DFT results

- H2* + Cl* → HCl* + H* on Ru(0001) predosed to 6.9 Cl per nm², surface cell area 1.02 nm²: RPBE//rev-vdW-DF2 activation barrier from the separately adsorbed reactants 1.05 eV
- c-[C(CHCH)CCHCHCH]* + O* → c-[C(CCH)CCHCHCH]* + OH* on Ir(211): rev-vdW-DF2 (remark: this method missed its lab check) activation barrier from the separately adsorbed reactants 2.11 eV
- CCHO* + O* → CCO* + OH* step on the (321) surface of Mo: RPBE//rev-vdW-DF2 activation barrier from the separately adsorbed reactants 1.76 eV
- surface step H2O* + I* ⟶ HI* + OH* on Mo3Si(110) terminated by Si: optB88-vdW//rev-vdW-DF2 (remark: the same calculation in rev-vdW-DF2 missed its lab check) activation barrier from the separately adsorbed reactants 0.80 eV
- reaction Rh(acac)(CO)2* + O* → Rh(CO)2* + CH3C(O)2CHC(CH3)O* on Rh(111) precovered with 7.6 O per nm², 1.57 nm² cell, acac: acetylacetonate: r2SCAN+rVV10//rev-vdW-DF2 (remark: the same calculation in rev-vdW-DF2 missed its lab check on clean surfaces' barriers; the layer rearranges into a higher form than its reference, and a lower one may exist; the search may have missed a lower arrangement of the layer; the barrier may be too low, as DFT didn't follow the whole path; DFT didn't follow the whole path; the slab's lower magnetic state isn't used) activation barrier from the separately adsorbed reactants 2.31 eV
- the reaction CoH(tmeda)Cl* + H* → Co(tmeda)Cl* + H2* on Al/Co-terminated CoAl(110), tmeda: tetramethylethylenediamine: optB88-vdW//rev-vdW-DF2 (remark: the same calculation in rev-vdW-DF2 missed its lab check; the program warned about an electronic state) activation barrier from the separately adsorbed reactants 1.66 eV
- CHCHC(CHC)CHC* + O* → CCHC(CHC)CHC* + OH* step on the (111) surface of Ni: optB88-vdW//rev-vdW-DF2 (remark: the same calculation in rev-vdW-DF2 missed its lab check) activation barrier from the separately adsorbed reactants 1.36 eV
- reaction Al(CH3CH(CH2)CH3)3Cl* + NiCl* → Al(CH3CH(CH2)CH3)2Cl* + Ni(CH3CH(CH2)CH3)Cl* on Al/Ni-terminated NiAl(110): r2SCAN+rVV10//rev-vdW-DF2 (remark: the same calculation in rev-vdW-DF2 missed its lab check; only an estimate, as no saddle converged) activation barrier from the separately adsorbed reactants 0.22 eV
- the reaction Al(CH3CH(CH2)CH3)3Cl* + Ta(CH3)3Cl* → Al(CH3CH(CH2)CH3)2Cl* + Ta(CH3CH(CH2)CH3)(CH3)3Cl* on Al-terminated Al3Ta(110): optB88-vdW//rev-vdW-DF2 (remark: the same calculation in rev-vdW-DF2 missed its lab check) activation barrier from the separately adsorbed reactants 2.43 eV
- reaction TiF* + H* → Ti* + HF* on Si-terminated C54-TiSi2(111): RPBE//rev-vdW-DF2 (remark: the saddle is only one stage's, and another may be higher; DFT didn't follow the whole path; the saddle is mainly another motion than the bond's breaking; the top lies below the separated reactants or products) activation barrier from the separately adsorbed reactants 2.05 eV
- ScBr3 + Al → ScBr2 + AlBr (all species adsorbed on Al/Sc-terminated Al3Sc(111)): optB88-vdW//rev-vdW-DF2 (remark: the same calculation in rev-vdW-DF2 missed its lab check) activation barrier from the separately adsorbed reactants 0.98 eV
- elementary step AlH(CH3)2F* + RuF4* → Ru(CH3)F4* + AlH(CH3)F* on Al-terminated RuAl(100): rev-vdW-DF2 (remark: this method missed its lab check; the barrier may be too low, as DFT didn't follow the whole path) activation barrier from the separately adsorbed reactants 1.46 eV
- surface reaction Mo(OH)* + H* → Mo* + H2O* on the Si-terminated tetragonal MoSi2(112) surface: RPBE//rev-vdW-DF2 (remark: the saddle is only one stage's, and another may be higher; DFT didn't follow the whole path) activation barrier from the separately adsorbed reactants 1.72 eV
- SiF* + H* → HF* + Si* on the Ni-terminated δ-Ni2Si(100) surface (b < a < c): RPBE//rev-vdW-DF2 activation barrier from the separately adsorbed reactants 2.05 eV
- Al(CH3)* + H* → Al* + CH4* on the Cu(111) surface: r2SCAN+rVV10//rev-vdW-DF2 (remark: the same calculation in rev-vdW-DF2 missed its lab check) activation barrier from the separately adsorbed reactants 1.96 eV
- Al(N(CH3)2)2* + TiBr4* → Al(N(CH3)2)2Br* + TiBr3* on the Al-terminated Al3Ti(110) surface: rev-vdW-DF2 (remark: this method missed its lab check; the program warned about an electronic state) activation barrier from the separately adsorbed reactants 0.41 eV
- H2* + Cl* → HCl* + H* on an N/Ti-terminated TiN(100) slab: rev-vdW-DF2 (remark: this method missed its lab check; freeing the products takes more than this barrier; a reactant or product has no intact minimum) activation barrier from the separately adsorbed reactants 1.78 eV
- elementary step TaBr5* + SiH3* → TaBr4* + SiH3Br* on Si-terminated TaSi2(10-12): rev-vdW-DF2 (remark: this method missed its lab check; a lower path, on which other bonds change too, may exist; the barrier may be far too high, as the path may not begin at the reactant's lowest pose; only an estimate, as no saddle converged) activation barrier from the separately adsorbed reactants 1.54 eV
- elementary step *RuF5 + *SiI3 → *RuF4 + *SiFI3 on the Ru–Si-terminated RuSi(110) surface (CsCl structure): RPBE//rev-vdW-DF2 (remark: only an estimate, as no saddle converged; further bonds break past the saddle) activation barrier from the separately adsorbed reactants 1.05 eV
- step in which adsorbed RhCl(CO)2 and adsorbed AlCl2 react to give adsorbed Rh(CO)2 and adsorbed AlCl3 on Al/Rh-terminated RhAl(110): optB88-vdW//rev-vdW-DF2 (remark: the same calculation in rev-vdW-DF2 missed its lab check; close to its periodic image, so may depend on the cell's size; the saddle is only one stage's, and another may be higher; DFT didn't follow the whole path; the top lies below the separated reactants or products) activation barrier from the separately adsorbed reactants -0.12 eV
- Langmuir–Hinshelwood reaction AlH3* + Ti(N(CH3)2)2Cl2* → AlH3Cl* + Ti(N(CH3)2)2Cl* on the Al-terminated (110) facet of γ-phase TiAl: optB88-vdW//rev-vdW-DF2 (remark: the same calculation in rev-vdW-DF2 missed its lab check; further bonds break past the saddle) activation barrier from the separately adsorbed reactants 0.88 eV
- adsorbed Nb(CH3)3Cl2 + adsorbed Si → adsorbed Nb(CH3)3Cl + adsorbed SiCl on Si-terminated NbSi2(10-12): rev-vdW-DF2 (remark: this method missed its lab check; the saddle has no imaginary mode on a rigid slab) activation barrier from the separately adsorbed reactants 0.50 eV
- the reaction TaF* + H* → Ta* + HF* on N-terminated ε-TaN(10-11): optB88-vdW//rev-vdW-DF2 (remark: the same calculation in rev-vdW-DF2 missed its lab check; freeing the products takes more than this barrier; a reactant or product has no intact minimum) activation barrier from the separately adsorbed reactants 3.60 eV
- the reaction NH2* + O* → NH* + OH* on Si-terminated MnP-type RhSi(011) (axes b < a < c): r2SCAN+rVV10//rev-vdW-DF2 (remark: the same calculation in rev-vdW-DF2 missed its lab check; the top lies below the separated reactants or products) activation barrier from the separately adsorbed reactants 0.09 eV